Simulation summary

r2SCAN+SOC gives monoclinic Au1 Li4 Na1 O4 (C2/m, no. 12) a r2SCAN gap with SOC of 2.15 eV.